DFT results

| Formula | Symmetry | Case | Functional | Result |
|---|---|---|---|---|
| ScS (scandium monosulfide) | - | film with its surfaces parallel to the (110) planes, around 9 Å in thickness | DFT (LDA) | N(E) within ~0.2 eV of E$_F$ 0.687 states/eV per atom |
| hexagonal TiHfN$_2$ | P$\bar{6}$m2 | tungsten-for-titanium substitution (W$_\text{Ti}$), 1 in every 9 substituted | PET-MAD-S 1.6 (machine-learned potential) | substitution energy 2.93 eV |
| trigonal PtS$_2$ (platinum disulfide) | P$\bar{3}$m1 | ultrathin sheet, 2-layer | DFT (LDA) | IP 5.71 eV |
| trigonal NbZrHfS$_6$ | P3m1 | neutral antisite niobium on the hafnium sublattice (Nb$_\text{Hf}$), 36-atom host supercell | DFT-PBEsol | N(E) within ~0.4 eV of E$_F$ 0.354 states/eV per atom |
| hexagonal WTaO$_4$ | P$\bar{6}$m2 | niobium-for-tantalum substitution (Nb$_\text{Ta}$), 1 in every 4 substituted | DFT-r2SCAN | N(E) within ~0.4 eV of E$_F$ 0.328 states/eV per atom |
| orthorhombic Ge$_3$Si$_3$N$_8$ | Imm2 | oxygen-for-nitrogen substitution (O$_\text{N}$) (site 4 of 4), 1 in every 16 substituted | DFT-r2SCAN | substitution energy -0.34 eV |
| trigonal MoVN$_2$(10$\bar{1}$0) slab | P$\bar{3}$m1 | 9.6-Å-thick slab | SevenNet-l3i5 (machine-learned potential) | E$_{surf}$ 1.67 J/m2 |
| monoclinic Hg$_5$SeTe$_4$(010) slab | Cm | 4.6-Å-thick slab | DFT-PBEsol | nearest-neighbor distance averaged over all atoms 2.690 angstrom; distance between the top and bottom atomic planes of the slab 2.995 angstrom; shortest interatomic distance 2.582 angstrom |